Simulation summary

MoS₈Ta₂W (space group P6̄m2) | rev-vdW-DF2 | E_f: -1.09 eV atom⁻¹
AgCl₆Cs₂Lu (space group Fm3̄m), neutral missing Cs atom, 40 atoms/cell | PBEsol | total magnetic moment per cell: 1 Bohr magnetons | highest spin magnetic moment among all atomic sites: 0.109 Bohr magnetons
SnGe3Si12 (space group Cm), neutral Sn-on-Ge antisite (site 3 of 3), 48-atom cell | r2SCAN | computed HOMO-LUMO energy gap ΔE_HL: 0.109 eV
Ag2V3S6Te (space group P-62m), (10-10) surface, 14.1 Å film | r2SCAN | mean density of states in a window of roughly ±0.2 eV centred on E_F: 0.290 states/eV per atom
PtPdIn (space group C2/m), neutral Pt vacancy (next to 6 In, 4 Pd and 2 Pt), 36-atom cell | r2SCAN | mean density of states in a window of roughly ±0.4 eV centred on E_F: 0.351 states/eV per atom
Ag6Mo2O7F3Cl (space group P3m1), H substituting for O (site 2 of 3), 1 in 14 | HSE06 (remark: doubtful: it includes the strain energy of another functional's geometry) | ΔE_sub: 2.97 eV
CuNiSn₂ (space group P3̄m1), In replacing Sn, substituted fraction x = 1/18 | LDA (remark: doubtful: it includes the strain energy of another functional's geometry) | ΔE_sub: 0.05 eV
PtNi2 (space group C2/m), (100) surface, 7.7 Å film | N12 | magnetization M: 0.59 μB per atom
NbNiSn (space group F4̄3m) | LDA | atomic volume: 17.1 Å³/atom
Bi₂O₄Sr (space group C2/m), Pd replacing Bi (site 2 of 2), Pd doping level: 25% | r2SCAN+rVV10 | total magnetic moment per cell: 1 Bohr magnetons | highest spin magnetic moment among all atomic sites: 0.376 Bohr magnetons
V2ZnN (space group R-3m) | r2SCAN | E_f: -0.73 eV atom⁻¹
IrAl6Si2 (space group P-62m) | PBEsol | lowest optical phonon frequency at Γ (imaginary shown as negative): 113.6 cm-1
GaGeMn (space group P4/nmm), Sb replacing Ge, substituted fraction x = 1/8 | PBEsol | mean density of states in a window of roughly ±0.4 eV centred on E_F: 0.606 states/eV per atom | spin polarisation in the vicinity of the Fermi level: -42.31 % | highest spin magnetic moment among all atomic sites: 1.804 Bohr magnetons
spinel tin nitride | M08-SO | computed bandgap: 4.20 eV [experiment: band gap 1.55 eV (γ, spinel)]
LiS₂Sn (space group R3̄m) | r2SCAN | mean density of states in a window of roughly ±0.2 eV centred on E_F: 0.354 states/eV per atom | Fermi velocity averaged over the Fermi surface: 4.918 10⁵ m/s
C₂CrMo₂N₄Nb₃ (space group Cm) | r2SCAN (remark: doubtful: it includes the strain energy of another functional's geometry) | Nb₃Mo₂CrN₆–Nb₃Mo₂CrC₆ mixing energy (C2/m endmembers as reference): -20.83 meV atom⁻¹